Simulation summary

| compound | case | functional | shortest O-Ru distance [Å] | Bader charge of the O solute [e] | Voronoi volume of the O solute [Å³] |
|---|---|---|---|---|---|
| interstitial O at the (8 -9 1 5)/(4 -3 -1 -15) asymmetric grain boundary (86°) of hcp Ru | site ranked 27 of 143 from the most stable by a learned potential, 0.97 solute atoms per nm² | r²SCAN | 1.99 | -0.96 | 10.8 |